BiSb7Te12 (C2/m), self-trapped electron by r²SCAN+rVV10 (remark: no self-trapped carrier was found) → trapping energy 0.00 eV
2H-AlN, excess electron self-trapped as a small polaron by DFT-r2SCAN (remark: no self-trapped carrier was found) → trapping energy 0.00 eV